1. sellaite (MgF₂), Si in an interstitial position: r2SCAN with HSE06 band edges (remark: a lower state may be missing; an unsure finite-size correction; the guest may have taken a host atom's site) zero-phonon transition energy for hole capture by the q = +1 defect 6.42 eV, reorganisation energy λ for hole capture by a centre of charge +1 2.98 eV, average phonon energy for hole capture in charge state +1 41 meV, HR factor S, lower limit (h⁺ capture, charge state +1) 72.9, classical hole capture barrier (q = +1) 0.99 eV, 300 K emission peak width (FWHM) for capture of a VBM hole by the +1 charge state 1.01 eV
2. α-Al₂O₃ (surface orientation (0001), no adsorbates), ordered monolayer of the amine C8H19N (R-NH2 → RNH2*, R = octyl), molecules packed at 2.56 per nm², 1 to a cell: rev-vdW-DF2 (remark: not checked against measurements) SAM formation energy per molecule vs the unfunctionalized surface and gas-phase precursor (negative if exothermic) -2.40 eV, reaction energy per unit area relative to the uncoated surface and gas-phase molecules (negative = favorable) -6.1 eV/nm²
3. InGaZnO₄ in a low-density amorphous state at 5.24 g/cm³, Ga atom (bonded to 4 O; 3.33 Å from the defect) at interstitial H (charge +1; as a hydroxyl; nearest metals Ga at 2.4 Å, Zn at 2.4 Å, In at 3.1 Å, Ga at 3.3 Å and Ga at 3.3 Å): r²SCAN (remark: such values missed their lab check; a learned potential made the glass) ⁷¹Ga quadrupole coupling constant (C_Q) 24.3 MHz, quadrupolar asymmetry parameter η_Q 0.46
4. a-InGaZnO (In:Ga:Zn = 3:1:2), In atom (bonded to 5 O at 2.04 to 2.32 Å), no defects, quench #5: LAK on r2SCAN geometries (remark: such values missed their lab check, which had only other elements; a learned potential made the glass; the sign means little, as η is near 1) QCC C_Q for In-115 -127 MHz
5. reaction Ru(EtCp)(dmpd)* → Ru(EtCp)* + dmpd* on Ru(10-15), dmpd: 2,4-dimethylpentadienyl: harmonic transition-state theory on r2SCAN+rVV10//rev-vdW-DF2 (remark: the same calculation in rev-vdW-DF2 missed its lab check on barriers; the barrier may be far too high, as the path may not begin at the reactant's lowest pose) log10 of the forward rate coefficient in s⁻¹ at 200 °C 6.8, log10 of the forward rate coefficient in s⁻¹ at 300 °C 7.8, log10 of the forward rate coefficient in s⁻¹ at 400 °C 8.5, log10 k_b (s⁻¹ per site, unit coverages) at 300 °C -15.5, log10 of the reactive sticking probability at 300 °C 0.0
6. gas-phase reaction Ru(C2H4)(CO)4 → Ru(CO)4 + C2H4: a collision-limit estimate on r2SCAN-D4//PBE0-D3(BJ) (remark: not checked against measurements) log10 of an upper bound on the high-pressure rate constant in s⁻¹ at 200 °C 4.6, log10 of an upper bound on the high-pressure rate constant in s⁻¹ at 300 °C 7.0, log10 of an upper bound on the high-pressure rate constant in s⁻¹ at 400 °C 8.7
7. hydroxylated α-cristobalite SiO₂(101) (single silanols, 4.9 OH/nm²), Cl atom (bonded to Al; accepting an H bond from O) of intact adsorbed AlCl, 0.61 nm⁻² coverage: r2SCAN ΔSCF on r2SCAN+rVV10 geometries (remark: its lab check passed, but had no case like this; at best metastable, as a reacted form is lower) Cl 2p3/2 XPS binding energy referred to the vacuum level of the surface before adsorption and calibrated to a single measured peak 204.12 eV
8. amorphous sp²-BN, one Xe atom, most stable location in one simulation box, center-to-nearest-atom distance in undisturbed glass: 2.71 Å, shortest contact: Xe···N 3.07 Å: r2SCAN on r2SCAN+rVV10 geometries (remark: not checked against measurements; the glass is a bond-switching model) E(host + dissolved gas) − E(host) − E(free gas) 1.29 eV